We ran r2SCAN on K diffusion by exchange with a vacancy in RhSi (Pnma) (at a Si lattice site with a paired Si vacancy, cell axes ordered b < a < c) and found that its Q_B(K, TS) from Bader charge analysis is 0.61 e, its magnetic moment of K at the transition state is 0 μB, its saddle-point relaxation volume is 18.3 Å3, its shortest K–Rh separation in the transition-state geometry is 2.51 angstrom and its shortest K–Si separation in the transition-state geometry is 2.92 angstrom.
We ran r2SCAN on K on Hf's site in amorphous Hf41Si11N48 (mean over sites) (remark: a learned potential made the glass) and found that its Bader charge on the K atom is 0.69 e, its Bader region volume of the K atom is 14.9 Å3, its magnetic moment per K atom is 0 μB and its nearest-neighbor distance of K is 2.46 angstrom.
We ran r2SCAN on an extra K atom in amorphous ZnSnO3 (charge +1, mean over cells) (remark: a learned potential made the glass) and found that its Bader charge of potassium (K) at the beginning of the diffusion hop is 0.81 e, its net spin moment at the start of migration is 0.0 μB, its d_NN(K) in the initial state of migration is 2.46 angstrom and its initial-state strain energy of the glass matrix for migration is 1.53 eV.